| compound | space group | case | method | remark | ¹¹⁵In isotropic hyperfine constant [MHz] | b(¹¹⁵In) (A∥ = a + 2b) [MHz] |
|---|---|---|---|---|---|---|
| bixbyite indium sesquioxide | - | Mo_In–Fᵢ complex, charge 0, spin 1, on the In site with 6 O at a mean 2.19 Å, about C1 symmetry, nucleus: In with 6 O at 2.13 to 2.22 Å, 3.35 Å from the atom with the most spin | DD-PBE0 on HSE06 geometries | rough, as it's sensitive to the k-mesh; the isotropic part lacks core polarization | 82.4 | 1.18 |
| ZB indium(III) phosphide | - | V_P–Hᵢ complex, charge +1, spin 1/2, about Cs symmetry, nucleus: In with 4 P at 2.55 to 2.56 Å, 4.23 Å from the atom with the most spin, mean of 2 alike | DD-PBE0 on HSE06 geometries | this charge is never the stable one; the isotropic part lacks core polarization | 143 | 7.58 |
| InGaZnO4 | P2/m | Zn on Ga's site next to a vacancy of O, Ga and Zn ordered in rows, charge 0, spin 1/2, on the O site with 2 Ga and 2 Zn at a mean 1.99 Å, about Cs symmetry, nucleus: In with 6 O at 2.16 to 2.21 Å, 4.86 Å from the atom with the most spin, mean of 2 alike | DFT-HSE06 | this charge is never the stable one; the isotropic part lacks core polarization | 54.9 | 0.84 |